Calculated properties

Crystal & Symmetry & Case & Functional & Remark & Result \\
\hline
boron nitride (BN) & P6̄m2, #187 & - & GFN1-xTB (tight binding) & doubtful & hole effective mass (harmonic mean over directions) 1.854 m_0 \\
chalcopyrite lithium gallium ditelluride & - & - & PBEsol & - & hole effective mass (harmonic mean over directions) 0.323 m_0; Voigt–Reuss–Hill shear modulus 12.58 GPa; Young's modulus (Voigt–Reuss–Hill average) 33.03 GPa; elastic modulus C11 40.78 GPa; elastic modulus C12 19.91 GPa \\
NaNbO3 & Pm-3m & - & WC & doubtful & hole effective mass (harmonic mean over directions) 1.605 m_0 \\
tungstyl chloride (WO₂Cl₂) & Pmc2₁, #26 & uniaxial strain ε = -3% along [100] & r2SCAN+rVV10 & doubtful & hole effective mass (harmonic mean over directions) 1.559 m_0 \\
SrAl₂TiO₆ & P4/mmm, #123 & at the lattice parameters of SrAl₂ZrO₆ & PBEsol & doubtful & hole effective mass (harmonic mean over directions) 0.640 m_0 \\
ordered W₀.₅Mo₀.₅Se₂ & P6̄m2, #187 & +2% (0001) biaxial strain, out-of-plane dimension fixed & PBE+D3(BJ) & - & hole effective mass (harmonic mean over directions) 0.798 m_0; E(ε) − E(0) 10.66 meV per atom; average in-plane stress (tensile positive) 4.268 GPa \\
Cs₂PtH₃F₃ & Fmm2, #42 & - & r2SCAN & doubtful & hole effective mass (harmonic mean over directions) 3.305 m_0 \\
W2Mo2SSe7 & Pm & +4.5% biaxial strain in the (001) plane, other dimensions held & r2SCAN+rVV10 & - & hole effective mass (harmonic mean over directions) 0.727 m_0 \\
zinc metasilicate (ZnSiO₃) & Imm2, #44 & +2% (010) biaxial strain & GLLB-SC & - & hole effective mass (harmonic mean over directions) 1.084 m_0 \\
ScGe₂SbTe₅ & P3m1, #156 & - & GLLB-SC & - & hole effective mass (harmonic mean over directions) 0.166 m_0 \\
InGaSTe & Pmn21 & +1.5% uniaxial strain along [100] & PBEsol & - & hole effective mass (harmonic mean over directions) 0.378 m_0; E(ε) − E(0) 0.995 meV per atom; σ_uniaxial (tensile > 0) 0.869 GPa \\
calcium carbonate (CaCO₃) & Pnma, #62 & -0.8% (001) biaxial strain & r2SCAN+D3(BJ) & - & hole effective mass (harmonic mean over directions) 2.758 m_0 \\
YInF₆ & P4/mmm, #123 & +0.75% (110) biaxial strain & PBEsol & doubtful & hole effective mass (harmonic mean over directions) 3.387 m_0 \\
YScInN₃ & Imm2, #44 & sheared by +3.6% between the [001] and [100] axes & r2SCAN+rVV10 & doubtful & hole effective mass (harmonic mean over directions) 0.622 m_0 \\
ScGa₂AlO₆ & R3̄, #148 & R3̄ site ordering, fraction of unlike pairs = 100% & LDA & doubtful & hole effective mass (harmonic mean over directions) 1.951 m_0 \\
Janus SnSSe & P3m1 & -1.5% biaxial strain in the (0001) plane & MS2 & doubtful & hole effective mass (harmonic mean over directions) 0.472 m_0 \\